Calculated properties

A Ni interstitial defect in monoclinic hafnia (P2_1/c) (charge -1, spin 1/2, about C1 symmetry, nucleus: O with 1 Ni at 1.99 Å and 3 Hf at 2.12 to 2.16 Å, 1.99 Å from the atom with the most spin) was studied in r2SCAN on HSE06 geometries (remark: this charge is never the stable one; in a test radical the isotropic part was over 25% off the all-electron value), where its isotropic hyperfine parameter a for ¹⁷O equals -0.94 MHz and its anisotropic part b of the ¹⁷O hyperfine interaction (A∥ = a_iso + 2b) equals -0.92 MHz.
The reaction O-H* + HBpin → O-B(pin)* + H2 (HBpin = pinacolborane) on methylated a-SiO2 (SiOCH model) with 2.8 Si-CH3 and 1.4 OH per nm² (1.45 nm² cell) was studied in r2SCAN+rVV10 (remark: one patch of a glass that a learned potential made; the slab may have a lower form), where its Bader atomic charge of the O atom taking part in the reaction, at the transition state equals -1.53 e and its Bader atomic charge of the B atom taking part in the reaction, at the transition state equals 2.34 e.
The etch step *NH + HF(g) → F (on 1 Ti) + *NH-H (HF splitting its H-F bond; once the site has reacted with 1 HF) on clean TiN(100) (1.16 nm² cell) was studied in r2SCAN+rVV10, where its d_N-H (new bond, product) equals 1.04 Å.
AlCl3/a-Si3N4 (4.3 NH2 nm⁻², 4.3 NH nm⁻²) (coverage 0.86 per nm², intact) was studied in r2SCAN+rVV10 (remark: one small patch, and a learned potential made the glass; the surface is metastable, as it has a lower form), where its Bader net charge on the adsorbed molecule or its fragments equals -0.03 e and its vacuum level shift ΔE_vac due to adsorption equals 1.58 eV.